a-InGaZnO4 cooled at a rate of 270 × 10¹² K/s, O atom (bonded to 1 In and 3 Zn; 3.26 Å from the defect) at interstitial H (charge -1; as H on metal; nearest metals Zn at 1.7 Å, In at 1.8 Å, Ga at 3.0 Å, Zn at 3.0 Å and Ga at 3.5 Å) / HSE06 on r2SCAN geometries (remark: such values missed their lab check; a learned potential made the glass; usually not the lowest form at this charge) / ¹⁷O QCC (C_Q): 3.75 MHz